First-principles data

With HISS, we obtain for the (100) Ni6RhW surface [I4/mmm, tetragonal] (t_film = 7.3 Å) (remark: doubtful) a vacuum work function of 4.5 eV.
Calculations on the (100) SnAu3In surface [Pmmn, orthorhombic] (t_film = 7.4 Å) with DFT (PBEsol) yield a vacuum work function of 4.4 eV.